Computed values

r²SCAN gives the 14 O atoms (those within 4 Å of the defect) at an O vacancy (charge +2; the missing O was bonded to 1 In and 2 Ga; nearest metals Ga at 1.7 Å, Ga at 1.9 Å, In at 2.2 Å, In at 3.2 Å and Ga at 3.5 Å) in amorphous InGaO_x (In/Ga = 1/2) (remark: not checked against measurements; a learned potential made the glass; without the cell's charged background, about 0.2 eV higher per unit of positive charge) a mean initial-state ΔEB(O 1s) relative to the same atoms with no defect of 0.14 eV.
r2SCAN+rVV10 predicts that the reaction B2H6(g) → BH3* + BH3(g) (dissociative adsorption) at the two atoms of one dimer (bare Si and bare Si) on Si(001)-(2×1):Br surface, apart from the reacting sites (2.36 nm² slab cell) (remark: the saddle covers only part of the step) has a d(B–Si) at the TS (bond formed) of 2.35 Å, a d(B–B) at the TS (bond cleaved) of 1.80 Å, a R(B-H) in the transition-state geometry, shorter of the two bonds broken of 1.34 Å, a TS bond length of the longer of the two B–H bonds that are cleaved of 1.55 Å and a lower bound on the imaginary mode frequency at the first-order saddle point of 245 cm⁻¹.
rev-vdW-DF2 predicts that the reaction hfac* → CF3C(O)CC(CF3)O* + H* on Ir(211) (hfac: hexafluoroacetylacetonate) (remark: this method missed its lab check) has an activation energy from the adsorbed reactant of 0.77 eV.
r2SCAN+rVV10 gives a free-standing (001) film of 6 cation layers cut from anatase (I41/amd) TiO2 (2×2 cell, with 6 H2O taken up on each face per 57 Å² cell) (remark: not checked against measurements; some molecules are loosely bound and turn easily; sensitive to the arrangement of H) an average bond length of 2-fold coordinated O at the surface with the lower vacuum level of 1.83 Å, a mean Bader charge on O atoms coordinated by 2 cations on the lower-vacuum-level face of -1.12 e, an average bond length of 3-fold coordinated O at the surface with the lower vacuum level of 1.97 Å, a mean Bader charge on O atoms coordinated by 3 cations on the lower-vacuum-level face of -1.20 e, a mean bond distance of OH attached to 1 cation on the side with the lower vacuum level of 1.93 Å and a mean net charge per OH from Bader analysis (bound to 1 cation, lower-vacuum-level face) of -0.61 e.
PBEsol gives polar orthorhombic (Pca21) ZrO₂ with Al on 6.25% of the cation sites and compensating vacancies on 1.56% of the O sites, with the dopants filling adjacent cation planes in turn, normal to the polar phase's b axis (cell and ions relaxed to zero stress, Zr₃₀Al₂O₆₃ cell, single-domain state, 1 along the long axis, 3 along P measured from the fluorite phase) (remark: not checked against measurements) an elastic constant C11 of 304 GPa, an elastic constant C22 of 367 GPa, an elastic constant C33 of 368 GPa, an elastic constant C23 of 124 GPa, an elastic constant C13 of 96 GPa and an elastic constant C12 of 126 GPa.
CCSD(T)//PBE0-D3(BJ) predicts that gaseous NbCl5 (10 Pa in 100 Pa N₂) (remark: not checked against measurements) has a log10 of the equilibrium share of formula units existing as monomer at 100 °C of 0.0, a log10 of the equilibrium share of formula units existing as monomer at 200 °C of 0.0, a log10 of the equilibrium share of formula units existing as monomer at 300 °C of 0.0 and a log10 of the equilibrium share of formula units existing as monomer at 400 °C of 0.0.
r²SCAN gives an O atom (bonded to 1 In, 2 Ga and 1 Zn; 4.00 Å from the defect) at interstitial H (charge -1; as a hydroxyl; nearest metals Zn at 2.2 Å, In at 2.6 Å, Ga at 2.6 Å, In at 2.7 Å and In at 2.8 Å) in melt-quenched amorphous InGaZnO₄ (quench rate 3 K/ps) (remark: such values missed their lab check; a learned potential made the glass; metals trap two of the electrons, and in HSE06 such forms are almost never as stable as charge +1; includes a lasting rearrangement of the glass) a ¹⁷O quadrupolar coupling constant C_Q of -2.22 MHz and an electric-field-gradient (EFG) asymmetry η of 0.44.
r²SCAN gives chlorine at the asymmetric Σ75 (3 4̄ 0)/(2 1̄1 10) grain boundary with 52.2° misorientation in body-centered cubic molybdenum (lowest arrangement found, 2.69 solute atoms per nm²) (remark: not checked against measurements; the solute changed the boundary's structure) a per-solute average segregation energy vs. the ground-state site in bulk Mo, negative if bound of -3.20 eV.
PBE0-D3(BJ)//ωB97X-D3(BJ) gives the gas-phase dissociative ionization e⁻ + MoF5(NCO) → MoF4(NCO) + F⁺ + 2 e⁻ (remark: not checked against measurements) a 0 K thermochemical threshold energy of 20.94 eV.
r2SCAN+rVV10 gives the reaction Cu* + 2 Cl* + 2 H2(g) → Cu vacancy + CuH2(g) + 2 HCl(g) at a top Cu atom (originally bonded to 4 Cl) on CuCl2(001) (1.67 nm² cell) (remark: this method missed its lab check on which materials etch; a lower magnetic state may exist) an energy of the overall reaction per atom removed of 6.10 eV.
ωB97M-V/C-PCM//B3LYP-D4 gives the aqueous cleavage of the Ga-P bond of Ga(OH)2(H2O)-PH2 (a cluster model of GaP) by water (helped by NH3) (3 further explicit waters, etchant at 1 mol/L, hydrolysis) (remark: this method missed its lab check; the change with temperature is unreliable; the metal has fewer neighbors than in many solids, so may react far more easily than its film; the metal may hold too few waters; ωB97M-V's barriers on metals are below measured ones) a per-bond log10 TST rate (rate in s⁻¹) for 1 M etchant at T = 80 °C of -0.4.
PBE0-D3(BJ) on r2SCAN+rVV10 geometries predicts that the reaction Si-CH3 + H2O → Si-OH + CH4 of one molecule with one Si-CH3 bond in a-SiC:H (42 at.% H, Si₄₀C₄₄H₆₀) (attack at Si in 4-fold C coordination, breaking a typical 1.89 Å bond to C, which has 3 H and 1 Si nearest neighbors and bond angles of 104°, 109° and 122° with that bond) (remark: the glass is a bond-switching model) has a calculated E_LUMO − E_HOMO at Γ for the starting cell without the molecule of 4.32 eV, a calculated band gap Eg of the simulation cell (Γ point, pre-reactive complex) of 4.32 eV, a calculated electronic gap of the cell at k = 0 in the transition state (TS) of 4.30 eV and a calculated product-state energy gap of the cell at the Gamma point of 4.32 eV.
ωB97M-V//PBE0-D3(BJ) gives the gas-phase reaction CH2CHCHCCH2 → CH2CCHCCH + H2 (remark: this method missed its lab check on main-group barriers) an enthalpy of activation at 298 K for a single step of 357.3 kJ/mol.
r2SCAN on HSE06 geometries predicts that an arsenic-on-silicon substitution paired with a germanium-on-silicon substitution in α-quartz SiO₂ (charge 0, spin 1/2, about C1 symmetry, nucleus: O with 1 Si at 1.62 Å and 1 As at 1.74 Å, 1.74 Å from the atom with the most spin) (remark: this charge is never the stable one; in a test radical the isotropic part was over 25% off the all-electron value) has a ¹⁷O Fermi contact term of -53.6 MHz and a ¹⁷O dipolar hyperfine coupling T (A∥ = a_iso + 2T) of -4.61 MHz.
r²SCAN predicts that a silver-on-aluminum substitution in AlN (global-minimum configuration found for each charge state) (remark: not checked against measurements) has a relaxation volume in charge state -2 with the Fermi level at the valence band maximum of 11.2 Å^3, a relaxation volume (charge state -2, electron reservoir at the CBM) of -2.3 Å^3, a strain derivative of the defect formation energy, dE_f/dε, for biaxial tension in the (001) plane, q = -2, EF at the VBM of -426 meV/% and a first derivative of the defect formation energy with respect to tensile strain, [100] uniaxial stress, q = -2, Fermi level pinned at the top of the valence band of -152 meV/%.
r2SCAN+rVV10 predicts that 3-layer WS₂ with AbA BaB AbA stacking (stacking listed bottom to top, anions in uppercase) (remark: not checked against measurements) has a zone-center VBM energy with the top-side vacuum level set to zero of -5.410 eV, a layer-projected weight of the valence band maximum (VBM) on layer 1 from the bottom of 21 %, a layer-projected weight of the valence band maximum (VBM) on layer 2 from the bottom of 58 %, a layer-projected weight of the valence band maximum (VBM) on layer 3 from the bottom of 21 %, a conduction band minimum at 0.53 of the way along Γ–K relative to the top vacuum level of -4.039 eV and a contribution of layer 1 from the bottom to the conduction band minimum of 25 %.